{"compound": "Hf₃PtSe₈", "space_group": "P3̄m1, #164", "system": "-1.6% (0001) biaxial strain", "method": "r2SCAN+D3(BJ)", "unit-cell edge length a [angstrom]": 3.677, "c [angstrom]": 24.35, "D_calc [g/cc]": 7.932, "mean distance to the closest neighbouring atom [angstrom]": 2.614, "shortest Pt nearest-neighbour distance [angstrom]": 2.502, "longest Pt bond length in the first coordination shell [angstrom]": 2.502}
{"compound": "HfTaW2Si2", "space_group": "Fmm2", "method": "r2SCAN meta-GGA", "unit-cell edge length a [angstrom]": 5.057, "unit-cell parameter b [angstrom]": 8.725, "c [angstrom]": 8.492, "D_calc [g/cc]": 13.89, "mean distance to the closest neighbouring atom [angstrom]": 2.580}
{"compound": "GeSiC2", "space_group": "R3m", "method": "r2SCAN meta-GGA", "unit-cell edge length a [angstrom]": 3.153, "c [angstrom]": 16.17, "D_calc [g/cc]": 4.462, "mean distance to the closest neighbouring atom [angstrom]": 1.774, "shortest Ge nearest-neighbour distance [angstrom]": 1.968, "longest Ge bond length in the first coordination shell [angstrom]": 1.968}
{"compound": "Hf2N2S", "space_group": "P-3m1", "system": "at 6 GPa", "method": "r2SCAN meta-GGA", "unit-cell edge length a [angstrom]": 3.537, "c [angstrom]": 6.317, "D_calc [g/cc]": 10.12, "mean distance to the closest neighbouring atom [angstrom]": 2.225, "shortest S nearest-neighbour distance [angstrom]": 2.764, "longest S bond length in the first coordination shell [angstrom]": 3.080}